{"formula": "La4N2Se3", "sg": "C2/c", "xc": "r2SCAN+SOC", "volume [Å^3/atom]": 25.6}